Simulation summary

SnGeTe$_{2}$ (space group P6$_{3}$mc, #186) was studied in r²SCAN, where its net moment equals 0.0 μB/atom.
Within r2SCAN+rVV10, Ba$_{2}$AuAs (space group Cmcm, #63) is found to have a net moment of 0.0 μB/atom.
Within r²SCAN, CuGe$_{2}$ (space group Fm$\bar{3}$m, #225) is found to have a net moment of 0.0 μB/atom.
Within vdW-DF3-opt2, NbTeSe$_{4}$ (space group P2$_{1}$/c, #14) is found to have a net moment of 0.0 μB/atom.